First-principles data

DD-PBE0 on HSE06 geometries predicts that a nearest-neighbor V_{Si}–Te_{Si} pair in silicon-I (charge 0, spin 1, about C3v symmetry, nucleus: Si with 3 Si at 2.35 to 2.37 Å, with the most spin, mean of 3 alike) (remark: the ground state is unsure) has a local spin population from Voronoi analysis of 0.342 electrons.
PBEsol on HSE06 geometries predicts that a nearest-neighbor Ge_{Si}–F_{C} pair in 4H-silicon carbide [#186] (4H polytype, charge 0, spin 1/2, on the hexagonal site of Si and the quasi-cubic site of C, about C1 symmetry, nucleus: Si with 4 C at 1.89 to 1.90 Å, 2.66 Å from the atom with the most spin) has a local spin population from Voronoi analysis of 0.062 electrons.
r2SCAN on HSE06 geometries predicts that Ga on Hf's site next to W on Hf's site in HfZrO4 [Pc] (polar orthorhombic phase, Hf and Zr in alternate (001) planes, charge -2, spin 3/2, about C1 symmetry, nucleus: Ga with 6 O at 1.93 to 2.19 Å, part of the defect, 3.52 Å from the atom with the most spin) has a local spin population from Voronoi analysis of 0.007 electrons.
r2SCAN on HSE06 geometries predicts that B-site vanadium in zinc-blende boron nitride (charge 0, spin 1, about Td symmetry, nucleus: V with 4 N at 1.83 Å, part of the defect and with the most spin) has a local spin population from Voronoi analysis of 1.765 electrons.
PBEsol on HSE06 geometries predicts that a nearest-neighbor Sc_{Hf}–F_{O} pair in hafnia [#29] (charge -1, spin 1/2, on the O site with 3 Hf at a mean 2.10 Å, about C1 symmetry, nucleus: Hf with 6 O at 2.06 to 2.34 Å and 1 F at 2.32 Å, with the most spin) (remark: this charge is never the stable one; the electron may be partly the host's own) has a local spin population from Voronoi analysis of 0.204 electrons.
HSE06 predicts that a nearest-neighbor H_{i}–Al_{Zr} pair in monoclinic zirconium dioxide [#14] (charge -1, spin 1/2, about C1 symmetry, nucleus: Zr with 7 O at 2.08 to 2.25 Å, 3.31 Å from the atom with the most spin) (remark: this charge is never the stable one) has a local spin population from Voronoi analysis of 0.122 electrons, a net s-electron spin within the atom's projector augmented-wave sphere of 0.009 electrons and an integrated d spin density inside the atomic PAW sphere of 0.085 electrons.
DD-PBE0 on HSE06 geometries predicts that the Ga_{P} defect in zinc-blende gallium(III) phosphide (charge -1, spin 1/2, about Cs symmetry, nucleus: P with 4 Ga at 2.35 to 2.41 Å, 3.78 Å from the atom with the most spin, mean of 2 alike) has a local spin population from Voronoi analysis of 0.044 electrons.
DD-PBE0 on HSE06 geometries gives Ge on Si's site next to Ge on Si's site in beta-Si3N4 [P63/m] (charge -1, spin 1/2, about C1 symmetry, nucleus: Ge with 4 N at 1.87 to 1.93 Å, part of the defect and with the most spin) (remark: this charge is never the stable one) a local spin population from Voronoi analysis of 0.348 electrons.
HSE06 gives a nearest-neighbor V_{Ga}–Mn_{Ga} pair in wurtzite gallium(III) nitride (charge +1, spin 2, about C1 symmetry, nucleus: Mn with 4 N at 1.68 to 1.86 Å, part of the defect and with the most spin) (remark: a state with opposed spins is lower; the ground state is unsure) a local spin population from Voronoi analysis of 2.189 electrons, a net s-electron spin within the atom's projector augmented-wave sphere of 0.015 electrons, a l = 1 component of the spin population in the atom's PAW sphere of 0.002 electrons and an integrated d spin density inside the atomic PAW sphere of 2.139 electrons.
r2SCAN on HSE06 geometries gives the Nb_{Ge} defect in diamond-cubic germanium (at the measured lattice, charge -1, spin 1, about Td symmetry, nucleus: Ge with 4 Ge at 2.44 to 2.45 Å, 4.04 Å from the atom with the most spin, mean of 12 alike) (remark: a mean over unlike nuclei or directions) a local spin population from Voronoi analysis of 0.015 electrons.
DD-PBE0 on HSE06 geometries gives a nearest-neighbor Zr_{Al}–Si_{Al} pair in wurtzite aluminum nitride (charge 0, spin 1, about C1 symmetry, nucleus: Al with 4 N at 1.84 to 1.91 Å, 3.19 Å from the atom with the most spin) a local spin population from Voronoi analysis of 0.010 electrons.
HSE06 predicts that a nearest-neighbor Ga_{Si}–Al_{Si} pair in alpha-quartz silicon dioxide [#154] (charge -1, spin 1/2, about C1 symmetry, nucleus: Si with 4 O at 1.58 to 1.62 Å, 3.4 Å from the atom with the most spin) has a local spin population from Voronoi analysis of 0.000 electrons.
r2SCAN on HSE06 geometries predicts that a nearest-neighbor V_{Ga}–As_{Ga} pair in zinc-blende gallium(III) arsenide (charge -2, spin 1/2, about Cs symmetry, nucleus: Ga with 4 As at 2.44 to 2.49 Å, 10.07 Å from the atom with the most spin) has a local spin population from Voronoi analysis of 0.009 electrons.
HSE06 predicts that a nearest-neighbor La_{Hf}–Al_{Si} pair in hafnon (hafnium orthosilicate) (charge -1, spin 1/2, about C1 symmetry, nucleus: La with 8 O at 2.30 to 2.48 Å, part of the defect, 4.8 Å from the atom with the most spin) has a local spin population from Voronoi analysis of 0.006 electrons, a net s-electron spin within the atom's projector augmented-wave sphere of 0.001 electrons, a l = 1 component of the spin population in the atom's PAW sphere of 0.005 electrons, an integrated d spin density inside the atomic PAW sphere of 0.001 electrons and a f-orbital spin population in the atom's PAW sphere of 0.001 electrons.
PBEsol on HSE06 geometries predicts that a nearest-neighbor V_{O}–La_{Zr} pair in zircon (ZrSiO4) (charge 0, spin 1/2, about Cs symmetry, nucleus: Si with 3 O at 1.61 to 1.62 Å, with the most spin) (remark: this charge is never the stable one) has a local spin population from Voronoi analysis of 0.507 electrons.
r2SCAN on HSE06 geometries gives a nearest-neighbor Li_{Ga}–C_{O} pair in beta-gallium(III) oxide (charge +1, spin 1/2, on the Ga site with 6 O at a mean 2.00 Å and the O site with 4 Ga at a mean 2.01 Å, about Cs symmetry, nucleus: C with 2 O at 1.39 Å, 1 Ga at 2.01 Å and 1 Li at 2.11 Å, part of the defect and with the most spin) (remark: this charge is never the stable one) a local spin population from Voronoi analysis of 0.601 electrons.
HSE06 gives a nearest-neighbor Zn_{Sn}–Al_{Sn} pair in rutile stannic oxide (charge -2, spin 1/2, about Cs symmetry, nucleus: Sn with 6 O at 1.99 to 2.15 Å, 2.15 Å from the atom with the most spin) a local spin population from Voronoi analysis of -0.006 electrons, a net s-electron spin within the atom's projector augmented-wave sphere of -0.004 electrons, a l = 1 component of the spin population in the atom's PAW sphere of -0.007 electrons, an integrated d spin density inside the atomic PAW sphere of -0.002 electrons and a f-orbital spin population in the atom's PAW sphere of 0.001 electrons.